Simulation summary

Task: estimate the DFT-r2SCAN result for RbAg2F5 [C2/c].
Answer: average Bader volume per Rb atom 26.8 Å^3, average Bader volume per Ag atom 16.1 Å^3 and average Bader volume per F atom 15.5 Å^3

Q: What does DFT-r2SCAN give for Zn2Cu7Y3 [R-3m]?
A: The modulus of rigidity is 41.2 GPa, the Young modulus is 109 GPa, the lateral contraction ratio ν is 0.32, the crystallographic density D_x is 7.29 g/cm³, the bulk modulus is 103 GPa and the elastic anisotropy (universal index) is 0.11.

Q: What does DFT-r2SCAN give for Zn4AuIr2 [Cmmm]?
A: The imaginary dielectric function ε_2 (interband only) at 0.5 eV is 51, the imaginary dielectric function ε_2 (interband only) at 0.75 eV is 46, the imaginary dielectric function ε_2 (interband only) at 1 eV is 25, the imaginary dielectric function ε_2 (interband only) at 1.25 eV is 19, the imaginary dielectric function ε_2 (interband only) at 1.5 eV is 15 and the imaginary dielectric function ε_2 (interband only) at 2 eV is 11.

Task: estimate the r2SCAN+rVV10 result for C11H19NO [P21].
Answer: average volume per atom 7.6 Å³ per atom

Task: estimate the DFT-r2SCAN result for Sn8Ba2Sb [P-1].
Answer: average Bader volume per Ba atom 28.1 Å^3, average Bader volume per Sn atom 31.5 Å^3 and average Bader volume per Sb atom 33.5 Å^3

Q: What does DFT-r2SCAN give for InSr5Si2 [I4/mcm]?
A: The bulk modulus B_0 is 30 GPa.

Task: estimate the r2SCAN+rVV10 result for Na2LiGdBr6 [R3].
Answer: minimum Li–Br interatomic distance 2.69 Å, minimum Gd–Br interatomic distance 2.80 Å and minimum Na–Br interatomic distance 2.87 Å

Task: estimate the DFT-HSE06 result for PaScSr2O6 [P21/c].
Answer: calculated smallest valence-to-conduction band separation at the same k-point 5.51 eV, calculated band gap including spin-orbit coupling 5.17 eV and calculated minimum direct band gap with spin-orbit coupling 5.28 eV